Computed values

We ran r2SCAN on Cu4AgIn (Cmmm) and found that its DOS within ~0.2 eV of E_F is 0.301 states/eV per atom.